- amorphous InGaZnO4 of low density (5.24 g/cm³), Ga atom (bonded to 4 O; 3.26 Å from the defect) at an O vacancy (charge +2; the missing O was bonded to 2 Ga and 1 Zn; nearest metals Ga at 2.2 Å, Zn at 2.3 Å, Ga at 2.6 Å, Zn at 3.0 Å and Ga at 3.3 Å): r2SCAN (remark: such values missed their lab check; a learned potential made the glass; the structure isn't a minimum in HSE06; includes a lasting rearrangement of the glass) ⁷¹Ga quadrupole coupling C_Q (eQV_zz/h) 12.2 MHz, EFG asymmetry parameter η 0.43
- Ga2O3 (amorphous), Ga atom (bonded to 4 O; 3.73 Å from the defect) at an O vacancy holding two H (charge 0; as two H on metals; the missing O was bonded to 3 Ga; nearest metals Ga at 1.8 Å, Ga at 1.8 Å, Ga at 2.5 Å, Ga at 3.1 Å and Ga at 3.5 Å): r2SCAN (remark: such values missed their lab check; a learned potential made the glass) ⁷¹Ga quadrupole coupling C_Q (eQV_zz/h) 31.7 MHz, EFG asymmetry parameter η 0.85
- In-Ga-Zn oxide (amorphous, 1:3:2 metal atomic ratio), Ga atom (bonded to 5 O at 1.85 to 2.19 Å), melt-quench model no. 1, without defects: r2SCAN with semicore states (remark: such values missed their lab check; a learned potential made the glass) ⁷¹Ga quadrupole coupling C_Q (eQV_zz/h) -16.0 MHz